Computed values

PET-OMat-S (machine-learned potential) run on Pb-Li-Sn compound PbLi2Sn (Fm-3m), (110)-oriented surface, film thickness 9.9 Å finished: specific surface energy = 0.4 J m-2